optB86b-vdW predicts that GeAs4Se7 (space group P-3m1) has a crystal density of 5.59 g/cm³ and a signed distance to the hull of all other phases (positive above) of 5 meV per atom.
r2SCAN+rVV10 gives Bi10Se3 (space group R-3m, No. 166) a crystal density of 9.05 g/cm³, a signed distance to the hull of all other phases (positive above) of 8 meV per atom, a cohesive energy of the solid of 2.74 eV atom⁻¹ and a N(EF) of 0.07 per eV per atom.
r2SCAN+rVV10 gives Pb2BiAsTe2 (space group C2/c, No. 15) a crystal density of 8.43 g/cm³, a signed distance to the hull of all other phases (positive above) of 77 meV per atom, a cohesive energy of the solid of 3.07 eV atom⁻¹ and a N(EF) of 0.02 per eV per atom.
DFT-r2SCAN predicts that SrCo7Pd24 (space group Pm-3m) has a crystal density of 10.73 g/cm³, a signed distance to the hull of all other phases (positive above) of 81 meV per atom, a cohesive energy of the solid of 4.17 eV atom⁻¹ and a N(EF) of 0.97 per eV per atom.
r2SCAN+rVV10 predicts that Zr3TiO8 (space group P1, No. 1) has a crystal density of 5.48 g/cm³, a signed distance to the hull of all other phases (positive above) of 23 meV per atom and a cohesive energy of the solid of 7.48 eV atom⁻¹.
DFT-r2SCAN gives AgMg2GaTe4 (space group Pmn2_1, No. 31) a crystal density of 4.73 g/cm³, a signed distance to the hull of all other phases (positive above) of 15 meV per atom and a cohesive energy of the solid of 2.96 eV atom⁻¹.
DFT-r2SCAN gives Cu3AuGa (space group Pnma, No. 62) a crystal density of 11.38 g/cm³, a signed distance to the hull of all other phases (positive above) of 26 meV per atom, a cohesive energy of the solid of 3.67 eV atom⁻¹ and a N(EF) of 0.25 per eV per atom.
r2SCAN+rVV10 predicts that CuZn16Sn15Sb16As16 (space group P1, No. 1) has a crystal density of 5.69 g/cm³, a signed distance to the hull of all other phases (positive above) of 34 meV per atom, a cohesive energy of the solid of 2.89 eV atom⁻¹ and a N(EF) of 0.18 per eV per atom.
r2SCAN+rVV10 predicts that SnS (space group Pmn2_1, No. 31) has a crystal density of 4.71 g/cm³, a signed distance to the hull of all other phases (positive above) of 53 meV per atom and a cohesive energy of the solid of 3.74 eV atom⁻¹. In the lab, SnS (Pnma) shows a cohesive energy of 682 kJ/mol, or 3.53 eV per atom (heats of formation). In the lab, SnS (orthorhombic, Pnma) shows a density of 5.08 g/cm³.
DFT-r2SCAN predicts that MnNi6Al (space group P4/mmm, No. 123) has a crystal density of 8.14 g/cm³, a signed distance to the hull of all other phases (positive above) of 8 meV per atom, a cohesive energy of the solid of 4.65 eV atom⁻¹ and a N(EF) of 0.49 per eV per atom.
DFT-r2SCAN gives Mg2Rh3As3 (space group Immm, No. 71) a crystal density of 6.96 g/cm³, a signed distance to the hull of all other phases (positive above) of 230 meV per atom, a cohesive energy of the solid of 4.01 eV atom⁻¹ and a N(EF) of 0.31 per eV per atom.
r2SCAN+rVV10 predicts that Mg2P2Se6 (space group R-3, No. 148) has a crystal density of 4.06 g/cm³, a signed distance to the hull of all other phases (positive above) of -94 meV per atom and a cohesive energy of the solid of 3.42 eV atom⁻¹.
DFT-r2SCAN predicts that SrLaPtAs2 (space group C2/m, No. 12) has a crystal density of 7.53 g/cm³, a signed distance to the hull of all other phases (positive above) of 86 meV per atom, a cohesive energy of the solid of 4.78 eV atom⁻¹ and a N(EF) of 0.12 per eV per atom.
r2SCAN+rVV10 gives cristobalite-like GeSe2 (space group I-42d, No. 122) a crystal density of 4.73 g/cm³, a signed distance to the hull of all other phases (positive above) of -34 meV per atom and a cohesive energy of the solid of 3.46 eV atom⁻¹. In the lab, GeSe2 (layered, α-GeS2 type, P21/c) shows a density of 4.39 g/cm³. In the lab, GeSe2 (phase not stated) shows a cohesive energy of 3.14 eV per atom (heats of formation).
DFT-r2SCAN gives Al2SnSe (space group I-42d, No. 122) a crystal density of 3.89 g/cm³, a signed distance to the hull of all other phases (positive above) of 130 meV per atom and a cohesive energy of the solid of 3.53 eV atom⁻¹.
r2SCAN+rVV10 gives Sr3Ni4As4 (space group Immm, No. 71) a crystal density of 6.50 g/cm³, a signed distance to the hull of all other phases (positive above) of 192 meV per atom, a cohesive energy of the solid of 4.08 eV atom⁻¹ and a N(EF) of 0.46 per eV per atom.
r2SCAN+rVV10 predicts that NaSbF4 (space group P2_1/c, No. 14) has a crystal density of 4.17 g/cm³, a signed distance to the hull of all other phases (positive above) of 0 meV per atom and a cohesive energy of the solid of 3.96 eV atom⁻¹. In the lab, it shows a density of 3.85 g/cm³ (calculated from measured unit cell, X-ray cell).
DFT-r2SCAN gives V4SiC3 (space group P63/mmc) a crystal density of 5.52 g/cm³, a signed distance to the hull of all other phases (positive above) of 66 meV per atom, a cohesive energy of the solid of 6.34 eV atom⁻¹ and a N(EF) of 0.71 per eV per atom.
r2SCAN+rVV10 gives BaIn (space group Cmcm, No. 63) a crystal density of 5.91 g/cm³, a signed distance to the hull of all other phases (positive above) of -35 meV per atom, a cohesive energy of the solid of 3.03 eV atom⁻¹ and a N(EF) of 0.27 per eV per atom.
DFT-r2SCAN predicts that W5Mo7 (space group P2/m) has a crystal density of 13.97 g/cm³, a signed distance to the hull of all other phases (positive above) of 7 meV per atom, a cohesive energy of the solid of 6.60 eV atom⁻¹ and a N(EF) of 0.51 per eV per atom.
DFT-r2SCAN gives Hf4NiGe4 (space group C2/m, No. 12) a crystal density of 11.45 g/cm³, a signed distance to the hull of all other phases (positive above) of 18 meV per atom, a cohesive energy of the solid of 5.78 eV atom⁻¹ and a N(EF) of 0.38 per eV per atom.
r2SCAN+rVV10 predicts that MgGa2SnN4 (space group Pc, No. 7) has a crystal density of 5.62 g/cm³, a signed distance to the hull of all other phases (positive above) of 14 meV per atom and a cohesive energy of the solid of 4.42 eV atom⁻¹.
r2SCAN+rVV10 predicts that HfBi4 (space group P4/mcc, No. 124) has a crystal density of 11.12 g/cm³, a signed distance to the hull of all other phases (positive above) of 118 meV per atom, a cohesive energy of the solid of 3.38 eV atom⁻¹ and a N(EF) of 0.70 per eV per atom.
DFT-HSE06 gives Sm2MnRhO6 (space group P2_1/c, No. 14) a crystal density of 7.92 g/cm³ and a signed distance to the hull of all other phases (positive above) of 16 meV per atom.
r2SCAN+rVV10 predicts that FeIrSb4C6O6F26 (space group P1) has a crystal density of 3.51 g/cm³, a signed distance to the hull of all other phases (positive above) of 173 meV per atom and a cohesive energy of the solid of 4.40 eV atom⁻¹.
DFT-r2SCAN predicts that PbLa24Ti11O60 (space group Pm, No. 6) has a crystal density of 5.56 g/cm³, a signed distance to the hull of all other phases (positive above) of 6 meV per atom and a cohesive energy of the solid of 6.92 eV atom⁻¹.
DFT-r2SCAN predicts that UB12 (space group Fm-3m, No. 225) has a crystal density of 5.91 g/cm³, a signed distance to the hull of all other phases (positive above) of -62 meV per atom, a cohesive energy of the solid of 6.41 eV atom⁻¹ and a N(EF) of 0.24 per eV per atom. In the lab, UB12 (Fm-3m) shows a density of 5820 kg/m³, or 5.82 g/cm³ (UB12 type).
DFT-r2SCAN predicts that PdO2 (space group P4_2/mnm, No. 136) has a crystal density of 7.16 g/cm³, a signed distance to the hull of all other phases (positive above) of 47 meV per atom, a cohesive energy of the solid of 3.66 eV atom⁻¹ and a N(EF) of 0.64 per eV per atom. In the lab, it shows a density of 7.44 g/cm³ (rutile, powder, pycnometric).
DFT-r2SCAN predicts that monoclinic SrAl2O4 has a crystal density of 3.56 g/cm³, a signed distance to the hull of all other phases (positive above) of -7 meV per atom and a cohesive energy of the solid of 6.23 eV atom⁻¹.
DFT-r2SCAN gives CaPdCu (space group Imma, No. 74) a crystal density of 6.57 g/cm³, a signed distance to the hull of all other phases (positive above) of -3 meV per atom, a cohesive energy of the solid of 3.85 eV atom⁻¹ and a N(EF) of 0.29 per eV per atom.
DFT-r2SCAN gives Ga2BiP (space group I-42d, No. 122) a crystal density of 6.22 g/cm³, a signed distance to the hull of all other phases (positive above) of 60 meV per atom and a cohesive energy of the solid of 3.05 eV atom⁻¹.
r2SCAN+rVV10 gives In6Se3S2 (space group R-3m, No. 166) a crystal density of 5.94 g/cm³, a signed distance to the hull of all other phases (positive above) of 82 meV per atom, a cohesive energy of the solid of 3.27 eV atom⁻¹ and a N(EF) of 0.19 per eV per atom.